DFT results

* monoclinic BaGaTaO₅ (C2/c), F on the O site (site 1 of 3), substituted fraction x = 1/20: r2SCAN meta-GGA calculated widest gap near the Fermi level 4.085 eV, calculated gap between filled and empty levels 0.000 eV
* CaTl2HgF6 (P1), neutral F vacancy (site 5 of 6), 30-atom cell: HSE06 hybrid DFT calculated widest gap near the Fermi level 1.764 eV, calculated gap between filled and empty levels 1.058 eV, net spin moment of the cell 1 μB, largest spin moment on one atom 0.273 μB
* rhombohedral ordered Cs₂S₀.₅Se₀.₅ (R3̄m), neutral vacancy on the S sublattice, 24-atom simulation cell: HSE06 hybrid DFT calculated widest gap near the Fermi level 1.657 eV
* rhombohedral potassium metaborate (R3̄c): HSE06 hybrid DFT calculated widest gap near the Fermi level 5.835 eV, calculated gap between filled and empty levels 5.835 eV